* near-interface H interstitial in the o-HfO₂(100)/a-Al₂O₃ stack, host a-Al₂O₃, depth from interface 1: 0.2 Å, bonded neighbors: 1 O at q = +1, 2 Al at q = -1: TASK (remark: one site in one model; its depth differs with its charge; the same calculation in HSE06 missed its lab check) (+1/-1) charge transition level above the VBM of orthorhombic HfO₂ 3.40 eV
* near-interface H interstitial in the o-HfO₂(100)/a-SiO₂ stack, host a-SiO₂, depth from interface 1: 6.4 Å, bonded neighbors: 1 O at q = +1, 1 Si at q = -1: DFT-r2SCAN (remark: one site in one model; its depth differs with its charge; the same calculation in HSE06 missed its lab check) (+1/-1) charge transition level above the VBM of orthorhombic HfO₂ 3.36 eV